With r2SCAN+rVV10, we obtain for a surface O atom (bonded to 2 Si; 0.4 Å below the surface's top heavy atom; one of 16 alike) of α-cristobalite SiO2(101) with 4.9 Si-H per nm² a d(O–Si) of 1.62 Å.